First-principles data

gaseous Zr(OMe)4(SMe2)⁻, doublet, anion of: (dimethyl sulfide)tetramethoxozirconium by ωB97X-D3(BJ) (remark: more diffuse functions might bind the anion more; the ion is at best metastable) -> min. Zr-O distance (centre to ligand) 2.008 Å, largest Zr–O separation between centre and ligand 2.039 Å, r(Zr-S) 2.794 Å, min ∠O-Zr-O 92 deg, largest angle subtended at Zr by two O atoms 162 deg, minimum O-Zr-S angle 79 deg